Simulation summary

r²SCAN on r²SCAN+rVV10 geometries predicts that a surface Cu atom (bonded to 9 Cu, and to Cl of the adsorbate; level with the adsorbate-free surface's top heavy atom; one of 4 alike) beside intact adsorbed MoCl5 on bare Cu(111) (coverage 1.14 per nm²) has a Cu Bader charge (ground state) of 0.14 e.